First-principles data

amorphous In-Zn-O with In:Zn = 1:3, O atom (bonded to 1 In and 4 Zn; 3.61 Å from the defect) at an O vacancy (charge 0; the missing O was bonded to 1 In and 3 Zn; nearest metals Zn at 1.8 Å, Zn at 1.8 Å, Zn at 1.8 Å, In at 2.2 Å and Zn at 3.1 Å)
functional: r2SCAN meta-GGA
remark: such values missed their lab check; a learned potential made the glass; includes a lasting rearrangement of the glass
oxygen-17 quadrupolar coupling C_Q: 2.38 MHz
quadrupole asymmetry parameter η: 0.56

vacancy-compensated Ba-doped HfO2 in the antipolar Pbca structure, 3.12% Ba on cation sites, 1.56% V_O on O sites, polar-phase (111) in-plane lattice, ε_∥ = +3%, this phase in its lowest-energy epitaxial orientation, single quasirandom Hf31BaO63 supercell
functional: r2SCAN meta-GGA
remark: not checked against measurements
energy referenced to the polar Pca21 film: 3.9 meV per formula unit